Calculated properties

V₂Mo₅ (C2/m, #12) by OFR2 => electronic density of states near the Fermi level (within about 0.2 eV) 0.552 states/eV per atom
BeAg2GeSe4 (Fmm2) by HSE06 => calculated band gap 0.87 eV
MoCo₅PtAl (Amm2, #38) by PBEsol+DMFT => highest long-lived on-site d-electron moment in the paramagnetic (PM) phase 0.375 μ_B, maximum short-time (τ = 0) d-shell moment 1.779 μ_B, quasiparticle mass renormalisation 1.593
Sr₂Fe₃O₃S₂ (Pbam, #55) by r2SCAN (remark: doubtful: it includes the strain energy of another functional's geometry) => ΔEf -1.76 eV/atom
LiHfPd2 (Fm-3m), on the lattice of MgHfPd2 by PBEsol => elastic tensor component C44 31.02 GPa, Poisson's ratio (Voigt–Reuss–Hill average) 0.416, speed of sound (longitudinal, polycrystalline) 3.470 km/s, isotropic aggregate VS 1.313 km/s, Debye temperature from elastic constants 173.7 K
Zr₃InN (Pm3̄m, #221), under uniaxial strain of -2% in the [001] direction by AM05 (remark: doubtful) => energy relative to the unstrained structure 0.349 meV per atom
AlB2-type zirconium boride, uniaxially strained by +2% along [0001], zero transverse strain by HSE06 => calculated band gap 0.00 eV
PbMgS₂ (I4̄2d, #122) by r2SCAN => calculated band gap 1.40 eV
Rh7Zn (Fm-3m) by HSE12s => lowest optical-branch frequency at the BZ center (negative for an imaginary mode) 120.9 cm^-1
Ga4Al3N3As4 (Imm2) by r2SCAN => density 4.905 g/cc, mean nearest-neighbor separation 2.188 angstrom, a-axis length 3.669 angstrom, length of lattice vector b 3.677 angstrom, unit-cell edge length c 35.20 angstrom, average of the 4 shortest interatomic distances from the N site 2.054 angstrom
Zn₂MoO₄ (C2/c, #15), under uniaxial strain of -1.2% in the [010] direction by r2SCAN => first-shell Mo bond distance (max.) 1.885 angstrom, average strain perpendicular to the loading direction 0.260 %
BaBiBS₄ (C2/m, #12) by PBEsol => harmonic mean of the directional hole effective masses 0.681 m₀